DFT results

[PET-OMat-S (machine-learned potential)] Ga₅NiSc (P4/mmm): mean atomic volume = 17 Å^3/atom